[r2SCAN+rVV10] MgNbCo2(110) surface in Fm-3m, 4.2 Å slab: net magnetic moment μ = 0.28 μB/atom
[DFT-PBEsol] Mn2GeO4 in Pbam (remark: not the ground state): net magnetic moment μ = 1.42 μB/atom
[DFT (r2SCAN)] CeGa2(11-20) surface in P6/mmm, 4.2 Å slab: net magnetic moment μ = 0.47 μB/atom
[DFT-PBEsol] Ti3In2, (10-11) slab, approximately 8 Å thick, {411} in cubic notation, with cadmium replacing the outermost indium: net magnetic moment μ = 0.43 μB/atom
[DFT (r2SCAN)] MnFe3Co(100) surface in Imm2, 3.6 Å slab: net magnetic moment μ = 2.85 μB/atom
[DFT (r2SCAN)] MnTe2S6 in C2/m: net magnetic moment μ = 0.33 μB/atom
[DFT-PBEsol] FePtCu(100) surface in Imm2, 5.4 Å slab: net magnetic moment μ = 1.11 μB/atom
[DFT-PBEsol] VSiO3, (001) slab, about 10 Å thick, orientation given in the ordered crystal's axes, with sulfur in place of the outermost oxygen: net magnetic moment μ = 0.60 μB/atom
[HISS] Co3Pd(10-10) surface in P63/mmc, 8.9 Å slab (remark: doubtful: the result may owe much to the strain of another method's geometry): net magnetic moment μ = 1.58 μB/atom
[hybrid DFT (HSE06)] Ni5PtAl2 in I4/mmm: net magnetic moment μ = 0.30 μB/atom
[DFT-PBEsol] TiVO4(110) surface in Pmma, 6.6 Å slab: net magnetic moment μ = 0.17 μB/atom
[HISS] CoPtNi2 in I-4m2, (100) surface, 3.6 Å film (remark: doubtful: the cells may be in different spin or electronic states, so their differences needn't come from the stated change): net magnetic moment μ = 1.17 μB/atom